Simulation summary

We ran HSE06-D3(BJ)//r²SCAN+rVV10 with a CCSD(T) cluster correction on the reaction O-AlMe2* + H2O2 → O-AlMe(OMe)* + H2O (oxidant's insertion; following O-H* + AlMe3 → O-AlMe2* + CH4; the grafted Al is bonded to one O and one OH of the surface) on OH-terminated α-cristobalite SiO2(101) with 4.9 OH nm⁻² as single silanols (cell area 1.63 nm²) (remark: not checked against measurements) and found that its binding energy of the reactant to the surface (negative if bound) is -0.78 eV, its final-state energy with the by-product desorbed, referenced to the isolated reactants is -4.38 eV, its reaction energy from isolated reactants to adsorbed products (before desorption) is -4.95 eV and its desorption energy of the gas-phase product is 0.57 eV. We ran HSE06-D3(BJ)//r²SCAN+rVV10 on the ligand transfer F* + Zn(C2H5)2 → C2H5* + ZnF(C2H5), which hands C2H5 to a top Al atom (originally bonded to 5 F) on 5-fold site of α-AlF3(01-12) (1.92 nm² supercell) (remark: not checked against measurements) and found that its adsorption energy E_ads prior to reaction, with negative values for exothermic adsorption is -1.22 eV, its reaction energy from the separated reactants to the adsorbed products, before desorption is -0.60 eV and its overall reaction energy for the lowest-energy surface structure found, separated reactants to separated products is 1.32 eV. We ran rev-vdW-DF2//r²SCAN+rVV10 on the reaction OH* + H2O2 → OOH* + H2O (surface group's replacement) on non-crystalline InGaZnO4 bearing 6.9 surface OH groups per nm² (cell area 1.16 nm²) (remark: not checked against measurements; one patch of a glass that a learned potential made) and found that its binding energy of the reactant to the surface (negative if bound) is -1.11 eV, its final-state energy with the by-product desorbed, referenced to the isolated reactants is -0.02 eV, its overall reaction energy at the most favourable site found (isolated reactants → isolated products) is -0.24 eV, its reaction energy from isolated reactants to adsorbed products (before desorption) is -0.80 eV and its desorption energy of the gas-phase product is 0.78 eV. We ran rev-vdW-DF2//r²SCAN+rVV10 on the etch step H2O2(g) → H2O (near the surface, with no covalent bond to it) + O (on the site's neighbour Si and a further Si), with the surface's Si-Si parted (the first reaction of H2O2 near the Si-Si back bond of (*Si)2(*SiH)SiH; biaxially strained by -2%) on dimerized Si(100)-(2×1) with one terminal Si-H bond per dimer atom (cell area 1.14 nm²) (remark: not checked against measurements) and found that its adsorption energy ΔE_ads of the unreacted species (more negative = more strongly bound) is -0.25 eV. We ran rev-vdW-DF2//r²SCAN+rVV10 on the reaction SiH3CH3(g) + H* → SiH2CH3* + H2(g) (exchange with a surface group; the two bonds swap partners) at a surface Ge atom on H-terminated Ge(111) (1.25 nm² supercell) (remark: not checked against measurements) and found that its E_ads of the unreacted molecule (negative = bound) is -0.17 eV, its energy change on going from the separated reactants to the separated products is -0.38 eV, its reaction energy from separated reactants to adsorbed products, before desorption is -0.42 eV and its desorption energy of the gaseous product is 0.04 eV. When the reaction Te(C2H5)2(g) → TeC2H5* + C2H5* (dissociative adsorption) at the two atoms of one dimer (bare As and bare As) on clean GaAs(001)-c(4×4)β (the dimer is the middle one of its block, 1.28 nm² cell) is calculated with HSE06-D3(BJ)//r²SCAN+rVV10 (remark: not checked against measurements), the E_ads of the unreacted molecule (negative = bound) is -0.91 eV and the E_rxn (product vs. separated reactants) is -0.41 eV. We ran rev-vdW-DF2//r²SCAN+rVV10 on the reaction N-Ga(NMe2)2* + NH3 → N-Ga(NH2)(NMe2)* + HNMe2 (co-reactant's ligand exchange; following N-H* + Ga(NMe2)3 → N-Ga(NMe2)2* + HNMe2; the grafted Ga is bonded to one NH and one NH2 of the surface) on GaN(10-10), with one NH2 on each top Ga and one H on each top N (0.99 nm² cell) (remark: not checked against measurements) and found that its binding energy of the reactant to the surface (negative if bound) is -0.63 eV, its final-state energy with the by-product desorbed, referenced to the isolated reactants is 0.72 eV, its overall reaction energy at the most favourable site found (isolated reactants → isolated products) is -0.05 eV, its reaction energy from isolated reactants to adsorbed products (before desorption) is -0.18 eV and its desorption energy of the gas-phase product is 0.90 eV. When the ligand transfer F* + Zn(CH3)2 → CH3* + ZnF(CH3), which hands CH3 to a top In atom (originally bonded to 3 O and 3 F) on fluorinated (111)-oriented slab of bixbyite In2O3 with 3.4 × 10¹⁴ fluorine atoms per cm² (1.78 nm² supercell) is calculated with rev-vdW-DF2//r²SCAN+rVV10 (remark: not checked against measurements; the reagent may bind far more strongly at the surface's O), the adsorption energy E_ads prior to reaction, with negative values for exothermic adsorption is -0.56 eV. We ran ωB97M-V//r²SCAN+rVV10 on the etch step (*N)2Si(OH)2 + H3PO4(g) → (*N)Si(OH)2(OPO(OH)2)···*NH (H3PO4 adding across the Si-N back bond; once the site has reacted with 1 H2O; the site also has a dative bond to *NH2) on β-Si3N4(0001) with a NH2 coverage of 6.0 nm⁻² and a NH coverage of 6.0 nm⁻² (1.50 nm² supercell) (remark: not checked against measurements; a proton is already shared or passed in the adsorbed state) and found that its adsorption energy E_ads prior to reaction, with negative values for exothermic adsorption is -1.46 eV. We ran HSE06-D3(BJ)//r²SCAN+rVV10 on the reaction C3H8(g) → CH(CH3)2* + H* (dissociative adsorption; CH(CH3)2 goes to the Al adatom and H to the N rest atom) at an adatom and the nearest rest atom (bare Al and bare N) on clean AlN(000-1) with a 2×2 Al-adatom reconstruction (1.00 nm² supercell) (remark: not checked against measurements) and found that its E_ads of the unreacted molecule (negative = bound) is -0.78 eV and its E_rxn (product vs. separated reactants) is -2.50 eV. We ran RPBE//r²SCAN+rVV10 on the reaction GaCl3(g) + H* → GaCl2* + HCl(g) (exchange with a surface group; the molecule's Cl atom bonds to the surface group's H atom, and the rest of the molecule stays on the surface) at a surface N atom on H-covered InN(000-1) (H on three top atoms in four, 1.30 nm² cell) (remark: not checked against measurements) and found that its E_ads of the unreacted molecule (negative = bound) is -2.05 eV, its energy change on going from the separated reactants to the separated products is 0.43 eV, its reaction energy from separated reactants to adsorbed products, before desorption is 0.40 eV and its desorption energy of the gaseous product is 0.04 eV. When the reaction O-Zr(C5H5)(NMe2)2* + H2O → O-Zr(C5H5)(NMe2)(OH)* + HNMe2 (co-reactant's ligand exchange; following O-H* + ZrCp(NMe2)3 → O-Zr(C5H5)(NMe2)2* + HNMe2; the grafted Zr is bonded to two O of the surface) on hydroxylated (-111) surface of monoclinic HfO2, bearing 2.3 terminal and 2.3 bridging OH groups per square nanometre (1.31 nm² supercell) is calculated with rev-vdW-DF2//r²SCAN+rVV10 (remark: not checked against measurements), the E_ads of the unreacted molecule (negative = bound) is -1.17 eV, the energy change on going from the separated reactants to the separated products is -1.03 eV and the reaction energy from separated reactants to adsorbed products, before desorption is 0.02 eV.